{"compound": "CH3NCH2 adsorbed on Si-terminated t-MoSi2(112)", "method": "rev-vdW-DF2", "remark": "this method missed its lab check", "adsorption energy E_ads (negative = bound) [eV]": -1.63, "ΔEf (vs. CH4(g), NH3(g), H2(g)) [eV]": 1.47}
{"compound": "SiMe3(NHSiMe3) adsorbed on amorphous Al2O3 with 7.2 F per nm²", "system": "adsorbed as the whole molecule, 0.45 per square nanometre", "method": "ωB97M-V//r²SCAN+rVV10", "remark": "not checked against measurements; one small patch, and a learned potential made the glass; the surface is metastable, as it has a lower form; a bond of the surface opens", "adsorption energy (negative if bound) [eV]": -1.81}
{"compound": "Si2Cl6 adsorbate on NH2/NH-terminated β-Si3N4(0001) (6.0 NH2 nm⁻², 6.0 NH nm⁻²)", "system": "adsorbed as the whole molecule, 0.67 per square nanometre", "method": "ωB97M-V//r²SCAN+rVV10", "remark": "not checked against measurements", "adsorption energy (negative if bound) [eV]": -0.82}
{"compound": "AlMe3 adsorbed on Si(111), with one CH3 on each top Si atom", "system": "adsorbed as the whole molecule, 0.87 per square nanometre", "method": "ωB97M-V//r²SCAN+rVV10", "remark": "not checked against measurements; counts from the monomer, though the vapour can be largely dimers", "adsorption energy (negative if bound) [eV]": -0.51}
{"compound": "HCOOH adsorbed on bare amorphous InGaZnO4", "system": "coverage 0.86 per nm², intact", "method": "HSE06-D3//r²SCAN+rVV10", "remark": "not checked against measurements; one small patch, and a learned potential made the glass; at best metastable, as a reacted form is lower in r2SCAN+rVV10", "adsorption energy (negative if bound) [eV]": -1.42}
{"compound": "NiCp2 adsorbed on bare W(110)", "system": "adsorbed as the whole molecule, 0.88 per square nanometre", "method": "r²SCAN+rVV10", "remark": "this method missed its lab check; partly dissociated, with a bond stretched by over 18%", "adsorption energy (negative if bound) [eV]": -5.28}
{"compound": "HBr on Mo(110) with 5.3 preadsorbed Br atoms per nm²", "system": "1.12 nm² surface supercell", "method": "r²SCAN+rVV10//rev-vdW-DF2", "remark": "the same calculation in rev-vdW-DF2 missed its lab check on clean surfaces", "adsorption energy E_ads (negative = bound) [eV]": -0.38, "change in adsorption energy relative to the clean surface (positive = weaker binding) [eV]": 0.21}
{"compound": "bis(1-dimethylamino-2-propoxo)copper adsorbed on α-cristobalite SiO2(101) with 4.9 single silanols per nm²", "system": "coverage 0.61 per nm², intact", "method": "rev-vdW-DF2//r²SCAN+rVV10", "remark": "the same calculation in r2SCAN+rVV10 missed its lab check", "adsorption energy (negative if bound) [eV]": -1.76}
{"compound": "Hdmap adsorbed on Ni/Si-terminated NiSi(010) (axes b < a < c)", "system": "Hdmap: 1-dimethylamino-2-propanol", "method": "RPBE//rev-vdW-DF2", "remark": "the same calculation in rev-vdW-DF2 missed its lab check", "adsorption energy E_ads (negative = bound) [eV]": 0.10, "formation energy relative to CH4(g), H2O(g), NH3(g) and H2(g) [eV]": 5.73}
{"compound": "Ti(OMe)4 adsorbed on TiN(111), with a full layer of NH in the places of the next N", "system": "adsorbed as the whole molecule, 1.08 per square nanometre", "method": "rev-vdW-DF2", "remark": "not checked against measurements; an idealized termination; counts from the monomer, though the vapour can be largely dimers", "adsorption energy (negative if bound) [eV]": -0.60}
{"compound": "InMe3 adsorbed on Ir(111), with a quarter layer of O in fcc hollows (2×2)", "system": "adsorbed as the whole molecule, 0.98 per square nanometre", "method": "r²SCAN+rVV10", "remark": "not checked against measurements; at best metastable, as a reacted form is lower in r2SCAN+rVV10", "adsorption energy (negative if bound) [eV]": -1.23}
{"compound": "NH3 on GaN(0001) with F:top-Ga = 3:4", "system": "adsorbed as the whole molecule, 0.95 per square nanometre", "method": "HSE06-D3//r²SCAN+rVV10", "remark": "not checked against measurements; the slab has an unscreened polarization field; a bond of the surface opens", "adsorption energy (negative if bound) [eV]": -2.65}
{"compound": "NH3/Ge(110):H, with each top-layer Ge bonded to a single H", "system": "adsorbed as the whole molecule, 0.74 per square nanometre", "method": "r²SCAN+rVV10", "remark": "not checked against measurements", "adsorption energy (negative if bound) [eV]": -0.16}
{"compound": "AlCpCl2 adsorbed on Al-terminated RuAl(100)", "method": "r²SCAN+rVV10//rev-vdW-DF2", "remark": "the same calculation in rev-vdW-DF2 missed its lab check", "adsorption energy E_ads (negative = bound) [eV]": -2.42, "formation energy (reference phases: Al(s), CH4(g), HCl(g), H2(g)) [eV]": 1.80}
{"compound": "SiH2(NHtBu)2 adsorbed on a free monolayer of MoS2", "system": "coverage 0.72 per nm², intact", "method": "ωB97M-V//r²SCAN+rVV10", "remark": "not checked against measurements", "adsorption energy (negative if bound) [eV]": -0.81}
{"compound": "acetylacetone (enol) adsorbed on bare wurtzite ZnO(10-10)", "system": "adsorbed as the whole molecule, 0.75 per square nanometre", "method": "HSE06-D3//r²SCAN+rVV10", "remark": "at best metastable, as a reacted form is lower in r2SCAN+rVV10", "adsorption energy (negative if bound) [eV]": -1.67}
{"compound": "RuCp2 adsorbed on bare β-Ga2O3(010)", "system": "adsorbed as the whole molecule, 0.73 per square nanometre", "method": "ωB97M-V//r²SCAN+rVV10", "remark": "not checked against measurements; the surface is metastable, as it has a lower form", "adsorption energy (negative if bound) [eV]": -1.22}
{"compound": "adsorbed AlHF2 on Ru(0001)", "method": "r²SCAN+rVV10//rev-vdW-DF2", "remark": "the same calculation in rev-vdW-DF2 missed its lab check", "adsorption energy E_ads (negative = bound) [eV]": -2.88, "formation energy (reference species: Al(s), HF(g), H2(g)) [eV]": -5.05}
{"compound": "CO adsorbed on a bare AlN(10-10) slab", "system": "adsorbed as the whole molecule, 1.08 per square nanometre", "method": "ωB97M-V//r²SCAN+rVV10", "remark": "not checked against measurements", "adsorption energy (negative if bound) [eV]": -0.65}
{"compound": "hydroxylated monoclinic HfO2(001) (7.6 bridging OH per nm²) with adsorbed ZrCl4", "system": "adsorbed as the whole molecule, 0.95 per square nanometre", "method": "r²SCAN+rVV10", "remark": "not checked against measurements", "adsorption energy (negative if bound) [eV]": -2.86}
{"compound": "ScCl3 adsorbed on Al/Sc-terminated Al3Sc(111) precovered with 10.3 Sc per nm²", "system": "1.16 nm² cell", "method": "optB88-vdW//rev-vdW-DF2", "remark": "the same calculation in rev-vdW-DF2 missed its lab check on clean surfaces; it may split as it lands", "adsorption energy E_ads (negative = bound) [eV]": -4.41, "change in adsorption energy relative to the clean surface (positive = weaker binding) [eV]": -1.35}
{"compound": "InMe3 adsorbed on Si0.5Ge0.5(100)-(2×1), with one H on each dimer atom", "system": "coverage 0.82 per nm², intact", "method": "RPA@PBEsol//r²SCAN+rVV10", "remark": "not checked against measurements; one random arrangement of the alloy; at best metastable, as a reacted form is lower in r2SCAN+rVV10", "adsorption energy (negative if bound) [eV]": -0.42}
{"compound": "SiH3(NiPr2) adsorbed on a bare MgO(100) slab", "system": "adsorbed as the whole molecule, 0.71 per square nanometre", "method": "HSE06-D3//r²SCAN+rVV10", "remark": "not checked against measurements", "adsorption energy (negative if bound) [eV]": -1.50}
{"compound": "N2H4/C54-TiSi2(001), clean surface", "system": "adsorbed as the whole molecule, 0.64 per square nanometre", "method": "rev-vdW-DF2", "remark": "not checked against measurements; the thin slab distorts; the surface is metastable, as it has a lower form", "adsorption energy (negative if bound) [eV]": -1.39}